Calculated properties

tetragonal KCdF<sub>2</sub>Br in P4/mmm, #123 / vdW-DF-cx / ΔH<sub>f</sub> -2.05 eV atom⁻¹
rhombohedral HgZnSeTe in R3m, #160 / PBEsol (remark: without LO-TO splitting) / ω<sub>max</sub>(Γ) 174 cm-1
Pd3Al2GaO6 in C2/m / MACE-MPA-0 (machine-learned potential) / ΔH<sub>f</sub> -1.79 eV atom⁻¹
monoclinic SnSeTe in C2/m, #12 / PBEsol (remark: without LO-TO splitting) / ω<sub>max</sub>(Γ) 178 cm-1
ZrTe4 in P4/mcc / LDA / ΔH<sub>f</sub> -0.58 eV atom⁻¹
orthorhombic Sc<sub>2</sub>HfTe<sub>4</sub> in Cmmm, #65 / r2SCAN-L / density of electronic states g(E) within roughly 0.2 eV on either side of the Fermi level 0.633 states/eV per atom
trigonal Cd<sub>2</sub>ZnF<sub>6</sub> in P-3m1, #164 / PET-MAD-S 1.6 (machine-learned potential) / lowest zone-center optical phonon frequency (negative if imaginary) -162.4 cm-1
hexagonal MoN<sub>2</sub> in P-6m2, #187 / r²SCAN (remark: doubtful) / ε<sub>∞</sub> (isotropic average) 14.88 / orientationally averaged refractive index in the long-wavelength limit 3.858
tetragonal RbKS in P4/nmm, #129 / HSE06 / computed band gap E<sub>g</sub> 3.11 eV
Al6N5P in P31m, +2.4% biaxial strain in the (0001) plane, other dimensions held / HSE06 / computed E<sub>g</sub> (direct) 4.123 eV
zinc-blende CdSe in F-43m, #216, biaxially strained by -3% in the (110) plane, cell otherwise fixed / PET-OMat-S (machine-learned potential) / lowest zone-center optical phonon frequency (negative if imaginary) 172.9 cm-1
tetragonal TaVSi<sub>2</sub>Sb<sub>2</sub> in P4mm, #99 / BEEF-vdW / density of electronic states g(E) within roughly 0.4 eV on either side of the Fermi level 0.304 states/eV per atom